{"compound": "Hf9In2Ga25", "space_group": "I4/mmm", "system": "far pair", "method": "r2SCAN", "minimum distance between the two indium atoms [Å]": 4.561}
{"compound": "InNi₃RuSi₇", "space_group": "P1", "system": "pair in the close arrangement", "method": "PBEsol", "minimum distance between the two indium atoms [Å]": 2.781}